PBE+D3(BJ) gives TiSnF8 (space group Cmmm, no. 65) (remark: doubtful: the cell and its end members may not have kept one structure) an energy of mixing from SnF4 and TiF4 in the I4/mmm structure of 0.798 meV/atom.